formula, space group, system, theory, remark, result
gaseous MoCp(CO), -, name: carbonyl(cyclopentadienyl)molybdenum, B2GP-PLYP-D3(BJ)//ωB97X-D3(BJ), not checked against measurements; a ground state's spin is unsure, anion vertical detachment energy 1.31 eV
a free-standing (001) film of 2 cation layers cut from polar orthorhombic (Pca21) Hf0.5Zr0.5O2, -, "polar axis c, Hf and Zr in alternate planes, with 1 × (F⁻ added on the positive face and O replaced by F on the negative face) per 26 Å² cell", HSE06 on r2SCAN+rVV10 geometries, not checked against measurements; it may have no barrier to the lower form; only metastable; the k-mesh can miss a band edge, "electron affinity (from the bulk band edge, polarization's positive face) 2.83 eV; electron affinity (from the bulk band edge, polarization's negative face) 2.79 eV"
the reaction Ru(acac)2* → Ru(acac)* + acac* on Ru/Si-terminated CsCl-type RuSi(110), -, acac: acetylacetonate, harmonic transition-state theory on rev-vdW-DF2, this method missed its lab check on barriers; the surface itself rearranges; DFT didn't follow the whole path, "log10 of the forward rate constant in s⁻¹ (200 °C) 2.4; log10 of the forward rate constant in s⁻¹ (300 °C) 4.2; log10 of the forward rate constant in s⁻¹ (400 °C) 5.4; log10 of the backward rate constant in s⁻¹ (300 °C, per site at unit coverages) 6.8"
Mo5Si3, I4/mcm, "substitutional C (C_Mo) in the off-centre configuration, Wyckoff position 16k, occupied by Mo", r2SCAN meta-GGA, not checked against measurements, "formation energy relative to that of C's most stable site (extreme Mo-rich limit, where a native defect costs no energy) 2.62 eV; formation energy relative to that of C's most stable site (extreme Si-rich limit, where a native defect costs no energy) 0.72 eV; formation energy relative to that of C's most stable site (chemical potentials midway between their two extremes) 1.24 eV"
an O vacancy with added 2 F near the interface of SiO2 on the polar faces of GaN, -, "0.7 Å into the amorphous SiO2 from interface 1, the Ga face, (0001), of GaN against SiO2", r2SCAN meta-GGA, one site in one model; shallow levels aren't counted, stable charge across the gap of GaN 0.00 e
W, Im-3m, vacancy of W, RPBE, the same calculation in PBEsol missed its lab check, isotropic principal value of the elastic dipole (positive if it expands the crystal) -10.6 eV
"aqueous cleavage of the In-O bond of In(OH)2(H2O)-OGa(OH)2(H2O) (a cluster model of an oxide of In, Ga, Zn or Sn, such as IGZO or ITO) by HCl", -, "reactants plus 3 explicit H2O, preformed etchant complex conc. 1 M, incoming group attaches to the metal first", r2SCAN-D4/SMD//B3LYP-D4, "this method missed its lab check; the change with temperature is unreliable; the metal has fewer neighbors than in many solids, so may react far more easily than its film; the metal may hold too few waters; ωB97M-V's barriers on metals are below measured ones; forms with a further bridge, which can be much lower, were left out", "log10 of the Eyring rate per bond in s⁻¹ (80 °C, 1 mol/L of preassociated etchant) 7.0"
gaseous V(NH2)4⁻, -, "triplet, anion of: tetraamidovanadium", ωB97X-D3(BJ), -, Hirshfeld charge on the V atom 0.29 e; Hirshfeld charge on each amido ligand -0.32 e; Hirshfeld spin population on the V atom 1.82; Hirshfeld spin population on each amido ligand 0.04
pair of neutral Mg and Xe atoms in vacuum, -, "lowest electronic state found, head-on collision, vs. center-of-mass energy", scalar-relativistic ωB97M-V, not checked against measurements, distance of closest approach (at 1 eV) 2.657 Å; distance of closest approach (at 3 eV) 2.213 Å; distance of closest approach (at 10 eV) 1.787 Å; distance of closest approach (at 30 eV) 1.429 Å; distance of closest approach (at 100 eV) 1.054 Å; distance of closest approach (at 300 eV) 0.789 Å
gas-phase dissociative ionization e⁻ + Si(nPr)(OMe)2 → Si(nPr)(OMe)⁺ + OCH3 + 2 e⁻, -, -, B2GP-PLYP-D3(BJ)//ωB97X-D3(BJ), not checked against measurements, thermochemical threshold energy at 0 K 10.95 eV
"1-methoxy-2-methyl-2-propanol adsorbed on hydroxylated α-Al2O3(0001), with 15.3 bridging OH per nm²", -, molecularly adsorbed at 0.73 per nm², r2SCAN+rVV10, -, deformation energy of the surface 0.07 eV; deformation energy of the adsorbate 0.07 eV; interaction energy of the deformed adsorbate and surface -1.18 eV; nonlocal dispersion term of the adsorption energy -0.38 eV
Ge, Fd-3m, "ordered alloy formed by replacing 1 out of every 16 Ge atoms with Pb, neutral Ge15Pb supercell, space group F-43m, uniaxial tension along [111], all other stress components relaxed", r2SCAN meta-GGA, -, true tensile stress (at 1% tensile strain) 1.31 GPa; true tensile stress (at 2.5% tensile strain) 3.15 GPa; true tensile stress (at 5% tensile strain) 5.88 GPa; true tensile stress (at 7.5% tensile strain) 8.29 GPa; true tensile stress (at 10% tensile strain) 10.3 GPa; true tensile stress (at 12.5% tensile strain) 11.6 GPa
the gas-phase silylation WO2Cl2 + SiH4 → WO2(SiH3)Cl + HCl, -, -, CCSD(T)//ωB97X-D3(BJ), not checked against measurements, reaction enthalpy at 298 K 112.9 kJ/mol
4H-SiC, P63mc, "oxygen on the carbon site adjacent to boron on the carbon site, 4H, q = +1, sites: C (4 Si at 1.89 Å) and C (4 Si at 1.88–1.90 Å)", r2SCAN meta-GGA, -, Bader charge of Si (one atom 1.3 Å from the defect's centre) 2.42 e; Bader charge of Si (one atom 2.1 Å from the defect's centre) 2.75 e; Bader charge of Si (mean over 2 atoms 2.5 Å from the defect's centre) 2.59 e; Bader charge of Si (mean over 2 atoms 3.0 Å from the defect's centre) 2.79 e; Bader charge of C (mean over 2 atoms 3.4 Å from the defect's centre) -2.72 e; Bader charge of Si (one atom 3.4 Å from the defect's centre) 2.57 e
gaseous SiMe2Et, -, name: ethyldimethylsilicon, PBE0-D3(BJ)//ωB97X-D3(BJ), not checked against measurements, vertical ionization energy 7.21 eV; adiabatic ionization energy 6.15 eV; vertical electron affinity 0.22 eV; anion vertical detachment energy 1.30 eV
gas-phase dissociative ionization e⁻ + Al(OiPr)2 → Al(OiPr) + OiPr⁺ (rearranged) + 2 e⁻, -, -, ωB97M-V//ωB97X-D3(BJ), "not checked against measurements; unsure, as CCSD(T) disagrees", thermochemical threshold energy at 0 K 8.14 eV
Ti(CH3)Cl2* → Ti(CH3)Cl* + Cl* on the Al-terminated Al3Ti(110) surface, -, -, r2SCAN+rVV10//rev-vdW-DF2, this method puts whole depositions too far uphill; may include the slab's own magnetism, reaction energy (each species adsorbed separately) 0.50 eV
the gas-phase dissociative electron attachment e⁻ + GeF3I → GeF3 + I⁻, -, -, B2GP-PLYP-D3(BJ)//ωB97X-D3(BJ), not checked against measurements, thermochemical threshold energy at 0 K -0.15 eV
aminated (001) surface of monoclinic HfO2 with 3.8 bridging NH2 and 3.8 bridging OH groups per nm², -, "C atom (in C5H7O2; bonded to O and 2 C; one of 2 alike) of reacted acetylacetone (enol) (split into C5H7O2 (on Hf) and H (on N)), surface coverage 0.95 nm⁻²", r2SCAN ΔSCF on r2SCAN+rVV10 geometries, "not checked against measurements; the surface is metastable, as it has a lower form; other products may be lower; less sure, as electrons probably drifted into a level that the hole pulls down", "core-level C 1s binding-energy shift (relative to C bonded to O and 2 C in gaseous Hacac, 1.25, 1.43 and 1.50 Å from its heavy neighbours) -0.99 eV; final-state (screening) part of the C 1s shift (relative to C bonded to O and 2 C in gaseous Hacac, 1.25, 1.43 and 1.50 Å from its heavy neighbours) -1.68 eV"
the reaction RuO4* → RuO3* + O* on Ru(0001) precovered with 11.8 H per nm², -, 1.02 nm² cell, harmonic transition-state theory on RPBE//rev-vdW-DF2, "may be too fast, as any rise to the separated fragments isn't counted", "log10 of the reaction probability per collision from the gas (300 °C, if the layer doesn't block it) 0.0"
zinc-blende GeSi, F-43m, "Ca on Si's site, ordered model, neutral, Ca relaxed off the site", PBEsol (partly with r2SCAN force constants) + T-matrix, "not checked against measurements; rough, as its electronic state depends on the k-points; the real, disordered material conducts heat much less well; rough, as an atom is too loosely held to be harmonic; rough, as it relaxed to another structure than r2SCAN's; that move may be an artifact of one k-point; rough, as its distortion may be an artifact of one k-point; sensitive to a small gap between the defect's levels", resonant phonon-scattering frequency 1.3 THz
RhAl, Pm-3m, "chlorine at an interstitial site, most favorable position, Cl surrounded by 2 Al and 4 Rh atoms, supplied by HCl decomposition with H2 evolution", PBEsol on rescaled r2SCAN geometries, "not checked against measurements; the small cell strains the interstitial, raising its energy", solution energy (without zero-point energy) 7.62 eV; solution energy (with zero-point energy from r2SCAN) 7.64 eV
Gd(Zr) substitutional point defect at the 180° domain wall with (010) wall plane in FE orthorhombic Pca2_1 ZrO2, -, "wall without tetragonal-mode reversal or polar-layer shift, one q = -1 defect per 54 Å² of wall, located at (0, 0, 0) in the non-polar parent cell", PBEsol on r2SCAN+rVV10 geometries, "not checked against measurements; the wall slides freely from some places; uncorrected for its images' field, which can attract the wall", binding energy to the wall (positive if they attract) 0.187 eV
ψ-Au3In2, -, after r2SCAN structural relaxation, r2SCAN meta-GGA, the lattice has imaginary phonons at 295 K in one or more functionals, "product ρλ of resistivity and mean free path (constant mean free path, along a) 11.9 ×10⁻¹⁶ Ω m²; product ρλ of resistivity and mean free path (constant mean free path, along c) 15.2 ×10⁻¹⁶ Ω m²; product ρλ of resistivity and mean free path (constant mean free path, from the conductivity's mean over directions) 12.9 ×10⁻¹⁶ Ω m²"